Computed values

Compound & Case & Method & Remark & Result \\
\hline
bare Pt(111) & ordered monolayer of the sulfonic acid C12H26O3S (R-SO3H → RSO3* + ½ H2, R = dodecyl), 4.28 molecules per nm², 2 per cell & BEEF-vdW on rev-vdW-DF2 geometries & not checked against measurements; includes a rearrangement of the surface & reaction energy per molecule (from the uncoated surface and the gas, negative if favourable) -0.73 eV \\
unmodified ZrO2(001) in the monoclinic phase & ordered monolayer of the sulfonic acid C6H6O3S (R-SO3H → RSO3* + H*, R = phenyl, H* on a surface anion), 3.73 molecules per nm², 1 per cell & r2SCAN+rVV10 on rev-vdW-DF2 geometries & not checked against measurements; the surface may rebuild to a lower form; includes a rearrangement of the surface & reaction energy per molecule (from the uncoated surface and the gas, negative if favourable) -3.11 eV \\
pristine (110) face of NiAl & ordered monolayer of the phosphonic acid C11H23O3P (R-PO(OH)2 → RPO3H* + ½ H2, R = undec-10-enyl), 4.33 molecules per nm², 1 per cell & rev-vdW-DF2 & not checked against measurements & reaction energy per molecule (from the uncoated surface and the gas, negative if favourable) -3.15 eV; reaction energy per area (from the uncoated surface and the gas, negative if favourable) -13.6 eV/nm²; work function of the uncoated surface 4.95 eV \\
bare Ta(110) & ordered monolayer of the amine C8H19N (R-NH2 → RNH2*, R = octyl), 4.35 molecules per nm², 1 per cell & r2SCAN+rVV10 on rev-vdW-DF2 geometries & not checked against measurements & reaction energy per molecule (from the uncoated surface and the gas, negative if favourable) -1.64 eV; work function of the uncoated surface 5.01 eV \\
pristine (100) face of ZrN & ordered monolayer of the amine C8H19N (R-NH2 → RNH2*, R = octyl), 3.18 molecules per nm², 1 per cell & BEEF-vdW on rev-vdW-DF2 geometries & not checked against measurements & reaction energy per molecule (from the uncoated surface and the gas, negative if favourable) -1.22 eV; work function of the uncoated surface 2.70 eV \\
pristine (10-10) face of GaN & ordered monolayer of the carboxylic acid C19H38O2 (R-COOH → RCOO* + H*, R = octadecyl, H* on a surface anion), 4.06 molecules per nm², 2 per cell & r2SCAN+rVV10 on rev-vdW-DF2 geometries & not checked against measurements & reaction energy per molecule (from the uncoated surface and the gas, negative if favourable) -4.76 eV \\
bare Al(111) surface & ordered monolayer of the phosphonic acid C10H6F17O3P (R-PO(OH)2 → RPO3* + H2, R = 1H,1H,2H,2H-perfluorodecyl), 3.63 molecules per nm², 1 per cell & optB88-vdW on rev-vdW-DF2 geometries & not checked against measurements; a thicker slab binds a little more weakly & reaction energy per molecule (from the uncoated surface and the gas, negative if favourable) -4.62 eV \\
bare Ni(111) surface & ordered monolayer of the carboxylic acid C7H5F9O2 (R-COOH → RCOO* + ½ H2, R = 1H,1H,2H,2H-perfluorohexyl), 2.75 molecules per nm², 1 per cell & rev-vdW-DF2 & not checked against measurements & reaction energy per molecule (from the uncoated surface and the gas, negative if favourable) -1.19 eV; reaction energy per area (from the uncoated surface and the gas, negative if favourable) -3.3 eV/nm²; work function of the uncoated surface 5.36 eV \\